formula; symmetry; system; theory; remark; result
Cu4In4Te3SeS4; P1; -; vdW-DF2; -; average volume per atom 28 Å3/atom
TaCoNi2; I-4m2; (100) slab, 7.2 Å thick; HSE06 hybrid DFT; -; electron work function 4.4 eV
Tl2HgSe2; P2_1/c; neutral missing Se atom, vs. pure elements, 30 atoms/cell; DFT-LDA; doubtful: it includes the strain energy of another functional's geometry; E_form 1.3 eV
Ag2CdGeS4; Pna2_1; Zn dopant on a Cd site, 1 out of 4; DFT (PBEsol); -; substitution energy -0.3 eV
HfZrSnS6; R3; -; rVV10; doubtful: the gap is so narrow that the bands may be inverted; orientationally averaged effective hole mass (harmonic average) 0.676 m0
Be3ZnCd2Se3Te3; P31m; -; MACE-MPA-0 (machine-learned potential); -; enthalpy of formation -0.5 eV/atom
hexagonal CrSi2; -; Mg dopant on a Si site, 1 out of 18; PET-OMat-S (machine-learned potential); -; substitution energy 1.1 eV
α-MoB2; P6/mmm; Pd substituting for Mo, 12.5% Pd; HSE06 hybrid DFT; -; D(E) averaged from about 0.4 eV below to about 0.4 eV above EF 0.328 states/eV per atom
Mg2AgAlS4; I-42m; (100) slab, 8.5 Å thick; HSE12s; -; CBM depth below vacuum 4.5 eV
Zr3Co2PdAl3; P-62m; (10-10) slab, 6.0 Å thick; HSE06 hybrid DFT; -; calculated E_gap 0.0 eV
YSc2Al6; P6/mmm; (10-10) surface, 20.1 Å film; SG4; -; electron work function 4.3 eV
Sc7WSi16; Cc; well-separated dopants; BEEF-vdW; doubtful: it includes the strain energy of another functional's geometry; pair interaction energy E_int (negative values indicate attraction) 0.072 eV
MnRhTe; F-43m; (110) slab, 6.4 Å thick; HSEsol; -; "D(E) averaged from about 0.2 eV below to about 0.2 eV above EF 0.297 states/eV per atom; spin polarization ratio near the Fermi energy 77.77 %; maximum local spin moment 4.326 Bohr magnetons"
RhNiCu2; C2/m; -; HSE06 hybrid DFT; doubtful: it includes the strain energy of another functional's geometry; enthalpy of formation 0.1 eV/atom
Bi6Sb4SeS; C2/m; -; PET-OMat-S (machine-learned potential); -; Debye temperature derived from elastic moduli 148.7 K
VIrGa; -; (10-10)-oriented film, approximately 12 Å thick, indexed in the ordered unit cell, with In on the outermost Ga sites; DFT (PBEsol); -; D(E) averaged from about 0.2 eV below to about 0.2 eV above EF 0.850 states/eV per atom
AsSeCl; C2/m; two-dimensional structure, layer count 2; HSE12; -; electron effective mass 0.43 m0
Ta2WMo8; C2/m; (001) slab, 20.5 Å thick; r2SCAN meta-GGA; -; specific surface energy 3.5 J m-2
MgNi4As2; P4_2/mnm; (001) slab, 7.3 Å thick; HSE06 hybrid DFT; doubtful: it includes the strain energy of another functional's geometry; specific surface energy 1.5 J m-2
CrB-type YGe; Cmcm; (100) slab, 4.2 Å thick; optPBE-vdW; -; electron work function 3.8 eV
Cu3PS4; I-42m; -; DFT (PBEsol); -; "E_onset (α = 10 μm⁻¹) 1.598 eV; power reflection coefficient at 589 nm 30.69 %; optical constant n at 589 nm 3.330; extinction coefficient k at 589 nm 0.685; optical constant n at 193 nm 2.413; extinction coefficient k at 193 nm 1.580"
ScTl2InBr6; R3; neutral missing Tl atom (site 2 of 2), 30-atom supercell; DFT (PBEsol); doubtful: the moment doesn't fit the electron count, so bands are partly filled on this k-mesh; "total magnetization of the cell 0.778 Bohr magnetons; maximum local spin moment 0.242 Bohr magnetons"
CdZn3S2Te2; Pm; neutral Te antisite on the Zn site (site 3 of 3), vs. pure elements, 32 atoms/cell; DFT-LDA; doubtful: it includes the strain energy of another functional's geometry; E_form 2.6 eV
Pt3S2O2; P4_232; -; SevenNet-l3i5 (machine-learned potential); -; largest normal-mode wavenumber at the simulation cell's Brillouin-zone center 439.1 1/cm